{"formula": "TiC-gated MOS stack of 2.9-nm-thick HfO₂ on 0.4-nm-thick SiO₂ incorporating 3 N at the oxygen plane, 4 Ga at the contact plane and 3 B at the second atomic plane", "xc": "PBE", "threshold voltage (Vt) [V]": 0.385, "log₁₀ of the leakage current density through the gate stack [A/cm²]": -7.67, "areal carrier density in the channel [10¹²/cm²]": 4.92, "effective work function φ_eff [eV]": 4.59, "ideal work of separation [J/m^2]": 4.06}
{"formula": "FeCoP2", "sg": "Pmn21", "xc": "DFT (r2SCAN)", "ρ_calc [g/cm^3]": 6.58, "decomposition energy (negative if stable) [meV/atom]": 1, "cohesive energy Ec [eV per atom]": 4.52, "DOS at the Fermi level [per eV per atom]": 0.24}